At the DD-RSH-CAM level, interstitial W in Si2CN4 (Aea2) shows a distance from the W atom to its nearest neighbour, C (charge -3) of 2.08 Å.